Computed values

LaRhIr (Imma)
functional: r²SCAN
main component V<sub>zz</sub> of the EFG tensor at Ir: -24.9 ×10²¹ V/m²
asymmetry parameter of the electric field gradient at Ir: 0.14
magnitude of the Ir quadrupole coupling constant: 492 MHz
highest ν<sub>NQR</sub>(Ir): 247 MHz

Y<sub>2</sub>RhIrB<sub>2</sub>N<sub>2</sub> (P-4m2)
functional: r²SCAN
main component V<sub>zz</sub> of the EFG tensor at Ir: 41.4 ×10²¹ V/m²
asymmetry parameter of the electric field gradient at Ir: 0.00